DFT results

formula  case  method  remark  initial-state O 1s binding-energy shift (relative to its element's mean in the defect-free film) [eV]  initial-state O 1s binding-energy shift (relative to the same atom without the defect) [eV]
Ga₂O₃ (amorphous)  O atom (bonded to 3 Ga; 3.53 Å from the defect) at interstitial H (charge -1; as H on metal; nearest metals Ga at 1.7 Å, Ga at 1.9 Å, Ga at 2.8 Å, Ga at 3.2 Å and Ga at 3.3 Å)  r²SCAN  not checked against measurements; a learned potential made the glass; usually not the lowest form at this charge; without the cell's charged background, about 0.2 eV higher per unit of positive charge; with the core hole its sign may differ  0.38  -0.06
amorphous In-Zn oxide (In:Zn = 1:2)  O atom (bonded to 3 In and 1 Zn; 3.06 Å from the defect) at two interstitial H from a split H2 (charge 0; as one H on metal and a hydroxyl; the metals nearest to either H are Zn at 1.6 Å, Zn at 2.4 Å, Zn at 2.4 Å, Zn at 2.5 Å and In at 2.6 Å)  r²SCAN  not checked against measurements; a learned potential made the glass; with the core hole its sign may differ  0.02  0.03
low-density amorphous InGaZnO₄ (5.53 g/cm³)  O atom (bonded to 1 In and 2 Ga; 2.90 Å from the defect) at an O vacancy with one H 2.7 Å away (charge -1; as H on metal; the missing O was bonded to 2 In and 1 Zn; the metals nearest to the vacant site are Zn at 1.7 Å, In at 1.7 Å, In at 2.3 Å, Zn at 3.2 Å and In at 3.3 Å)  r²SCAN  not checked against measurements; a learned potential made the glass; metals trap two of the electrons, and in HSE06 such forms are almost never as stable as charge +1; without the cell's charged background, about 0.2 eV higher per unit of positive charge; with the core hole its sign may differ  0.45  -0.07
a-InGaO (In:Ga = 2:1)  O atom (bonded to 4 In; to 4 In and 1 Ga without the defect; 3.20 Å from the defect) at an O vacancy (charge +2; the missing O was bonded to 1 In and 2 Ga; nearest metals Ga at 2.6 Å, In at 2.7 Å, In at 2.9 Å, Ga at 2.9 Å and Ga at 3.5 Å)  r²SCAN  not checked against measurements; a learned potential made the glass; includes a lasting rearrangement of the glass; without the cell's charged background, about 0.2 eV higher per unit of positive charge; with the core hole its sign may differ  -0.62  -0.19
amorphous indium gallium zinc oxide with an atomic ratio of In:Ga:Zn = 3:2:1  O atom (bonded to 3 In; to 4 In without the defect; 3.14 Å from the defect) at interstitial H (charge -1; as a hydroxyl; nearest metals Ga at 2.5 Å, Ga at 2.6 Å, Ga at 2.6 Å, In at 2.8 Å and In at 2.8 Å)  r²SCAN  not checked against measurements; a learned potential made the glass; it may ionize in a larger cell; metals trap two of the electrons, and in HSE06 such forms are almost never as stable as charge +1; includes a lasting rearrangement of the glass; without the cell's charged background, about 0.2 eV higher per unit of positive charge; with the core hole its sign may differ  -0.18  0.06
a-GaZnO (Ga:Zn = 1:5)  O atom (bonded to 1 Ga and 3 Zn; 2.82 Å from the defect) at an O vacancy (charge +2; the missing O was bonded to 1 Ga and 2 Zn; nearest metals Zn at 2.0 Å, Zn at 2.7 Å, Ga at 2.7 Å, Zn at 2.8 Å and Zn at 3.0 Å)  r²SCAN  not checked against measurements; a learned potential made the glass; includes a lasting rearrangement of the glass; without the cell's charged background, about 0.2 eV higher per unit of positive charge; with the core hole its sign may differ  0.60  0.03
a-GaZnO (Ga:Zn = 2:1)  O atom (bonded to 2 Ga and 1 Zn; 3.11 Å from the defect) at an O vacancy (charge 0; the missing O was bonded to 2 Ga and 1 Zn; nearest metals Ga at 1.7 Å, Zn at 1.7 Å, Ga at 2.4 Å, Ga at 3.2 Å and Ga at 3.5 Å)  r²SCAN  not checked against measurements; a learned potential made the glass; with the core hole its sign may differ  0.12  0.39
a-InGaO (In:Ga = 1:2)  O atom (bonded to 1 In and 2 Ga; 3.64 Å from the defect) at interstitial H (charge -1; as a hydroxyl; nearest metals Ga at 2.4 Å, Ga at 2.5 Å, Ga at 2.5 Å, In at 2.9 Å and Ga at 3.2 Å)  r²SCAN  not checked against measurements; a learned potential made the glass; metals trap two of the electrons, and in HSE06 such forms are almost never as stable as charge +1; without the cell's charged background, about 0.2 eV higher per unit of positive charge; with the core hole its sign may differ  0.28  -0.32